Calculated properties

## isolated Al adatom on Al(111) with 0.25 ML of Co substituted into the surface layer
GGA-PBEsol results
remark: probably depends on the cell's size; the clean slab's structure differs between functionals; the added element's arrangement is assumed
closest Al separation at the diffusion saddle point (lowest-barrier hop): 2.59 Å
transition-state height above the clean surface's topmost atom, for the lowest-barrier hop: 1.48 Å
Bader charge at the saddle point for the most favorable hop: 0.02 e
absolute value of the Hirshfeld-projected spin moment on the adatom, easiest-hop TS: 0.00 μB